formula, functional, remark, result
P63mc AlN(11-20) on I4/mmm Ba4Sb2O(101), r2SCAN+rVV10, -, work of separation 0.945 J/m^2; closest atomic contact across the interface 1.76 Å; interface dipole (ID) 1.95 eV
hexagonal GaN(11-20) on tetragonal AlGaAs2(112) [zincblende (110)], r2SCAN+rVV10, -, work of separation 1.31 J/m^2; closest atomic contact across the interface 1.90 Å; interface dipole (ID) -0.0966 eV
ZnxCd1−xS (x = 0.1875)/AlxGa1−xAs (x = 0.1875) interface on a (110) Al0.1875Ga0.8125As substrate, HSE06+SOC, -, valence band lineup (first layer measured from the second layer) -1.35 eV; calculated bandgap of the first layer 2.23 eV; calculated bandgap of the second layer 1.53 eV
hexagonal Zr(10-10) on tetragonal WO3(001), r2SCAN+rVV10, this method failed a lab check: work of separation, work of separation 3.44 J/m^2